Computed values

compound  space group  case  functional  ΔE_ads of Cl* (DFT, BEEF-vdW) [eV]
Mg9In  P-6m2  (0001) surface, slab: large  BEEF-vdW, on RPBE's structures  -1.87
Al8Si  I4/mmm  (301) surface, slab: large  BEEF-vdW, on RPBE's structures  -1.36